According to DFT-HSE06, Fe(Si) in 4H-silicon carbide [P63mc] (4H polytype, charge -1, spin 5/2, on the hexagonal site of Si, about C3v symmetry, nucleus: C with 4 Si at 1.88 to 1.89 Å, 4.76 Å from the atom with the most spin, mean of 3 alike) has an isotropic ¹³C hyperfine coupling constant of 1.95 MHz, a dipolar part of the ¹³C hyperfine interaction, (A∥ − A_iso)/2 of 0.42 MHz, a site spin magnetisation (Voronoi-cell integration) of 0.013 electrons, an integrated s spin density inside the atomic PAW sphere of 0.002 electrons and a p contribution to the site's PAW-sphere spin magnetisation of 0.007 electrons.